With HSE, we obtain for Zr2Ir intermetallic [I4/mcm] (under +1.5% shear between [100] and [001]) a density of states N(E) averaged over approximately EF ± 0.2 eV of 0.699 states/eV per atom, an E_strain of 0.696 meV atom⁻¹ and a shear stress τ of 0.736 GPa.
Calculations on TaAl intermetallic [Cmmm] with LDA yield a density of states N(E) averaged over approximately EF ± 0.2 eV of 0.351 states/eV per atom and an average Fermi velocity of 5.916 10⁵ m/s.